Calculated properties

compound & space group & case & functional & remark & result \\
\hline
Cu$_3$Fe$_4$LaO$_{12}$ & Im$\bar{3}$ & (110) facet & r2SCAN & - & r²SCAN adsorption energy of O 2.058 eV; r²SCAN adsorption energy of OOH 3.11 eV; difference in adsorption energy (O minus OOH) at the r2SCAN level -1.05 eV \\
Fe$_8$Mn & I4/mmm & (110) facet & r2SCAN & - & r²SCAN adsorption energy of O -1.525 eV \\
TaNb4Ni4P4 & I4/m & - & r2SCAN & −2.46 eV and −0.52 eV on other faces & r²SCAN adsorption energy of O -2.43 eV \\
C15 CaPd$_2$ & - & (111) facet & r2SCAN & - & r²SCAN adsorption energy of O -1.03 eV; r²SCAN adsorption energy of CO -2.15 eV; difference in adsorption energy (O minus CO) at the r2SCAN level 1.125 eV \\
Co$_4$MnNb & F$\bar{4}$3m & (110) facet, slab: large & r2SCAN & - & r²SCAN adsorption energy of O -1.746 eV \\
Cu$_4$Ge$_4$La$_3$ & Immm & (107) facet & r2SCAN & - & r²SCAN adsorption energy of O -2.311 eV \\
Cu$_3$Fe$_4$O$_{12}$Sm & Im$\bar{3}$ & (110) facet & r2SCAN & - & r²SCAN adsorption energy of O 2.094 eV; r²SCAN adsorption energy of OOH 3.63 eV; difference in adsorption energy (O minus OOH) at the r2SCAN level -1.53 eV \\
AgBi$_2$Ca & P4/nmm & (001) facet & r2SCAN & - & r²SCAN adsorption energy of O -0.025 eV; r²SCAN adsorption energy of OOH 2.55 eV; difference in adsorption energy (O minus OOH) at the r2SCAN level -2.58 eV \\